{"compound": "(110) Rb2TiBr4I2 surface", "space_group": "C2/m", "system": "film thickness 12.4 Å", "method": "PET-OMAD-S (machine-learned potential)", "surface energy γ [J/m2]": 0.05}
{"compound": "(001) SrSeO4 surface", "space_group": "Cmcm", "system": "film thickness 11.3 Å", "method": "HSEsol", "remark": "doubtful: it includes the strain energy of another functional's geometry", "surface energy γ [J/m2]": 0.34}